formula  symmetry  method  hole effective mass m_h* harmonically averaged over directions [m₀]  polycrystalline shear modulus in the Voigt-Reuss-Hill approximation [GPa]  Young's modulus E in the Hill approximation [GPa]  elastic stiffness c11 [GPa]  elastic stiffness c12 [GPa]
CsRb2As  Fm-3m  PBEsol  0.767  7.19  18.42  19.13  11.53